DFT results

La3Cu2Sn2(100) surface (Immm), slab thickness = 10.9 Å by LDA (remark: doubtful) => work function φ 3.52 eV
Ag2RhCl6 (R-3), neutral missing silver atom, 36-atom cell, chemical potentials of the pure elements by OFR2 (remark: doubtful: it includes the strain energy of another functional's geometry) => formation energy 1.01 eV
WRhPt14 (P4/mmm), neutral W-on-Pt antisite (site 4 of 5), 32-atom cell by r2SCAN+SOC => density of electronic states g(E) within roughly 0.4 eV on either side of the Fermi level 0.964 states/eV per atom
RhSbSe4 (C2/m), nanosheet, 2L by rVV10 => CBM depth below vacuum 5.14 eV